DFT results

Pd3Ni4 (space group R-3m) (ferromagnetic) was studied in r2SCAN meta-GGA, where its density of states within about 0.4 eV of the Fermi level equals 1.022 states/eV per atom, its spin polarisation near the Fermi level equals -54.44 % and its largest spin moment on one atom equals 1.016 μB.
WPtSi (space group Pnma) was studied in DFT (PBE), where its density of states within about 0.4 eV of the Fermi level equals 0.572 states/eV per atom.
Hf2GeNbO8 (space group Amm2) (at the lattice parameters of Hf2ZrNbO8) was studied in revTPSS, where its density of states within about 0.4 eV of the Fermi level equals 0.106 states/eV per atom.
Within DFT (PBE), YVAl6 (space group Cmmm) (ordered Amm2 structure with 80% unlike-atom pairs) is found to have a density of states within about 0.4 eV of the Fermi level of 0.394 states/eV per atom.
Within rev-vdW-DF2, TaW2SnSe3S5 (space group P3m1) (remark: doubtful: the result may owe much to the strain of another method's geometry) is found to have a density of states within about 0.4 eV of the Fermi level of 0.327 states/eV per atom.
Within DFT (PBEsol), Cr3CN2 (space group P-3m1) is found to have a density of states within about 0.4 eV of the Fermi level of 0.898 states/eV per atom, a spin polarisation near the Fermi level of 43.38 % and a largest spin moment on one atom of 1.894 μB.
Within DFT (PBE), TaW2O8 (space group Amm2) (uniaxially strained by +0.8% along [010]) is found to have a density of states within about 0.4 eV of the Fermi level of 0.194 states/eV per atom.
Ti3Mo5CN7 (space group Cm) was studied in revTPSS, where its density of states within about 0.4 eV of the Fermi level equals 0.390 states/eV per atom.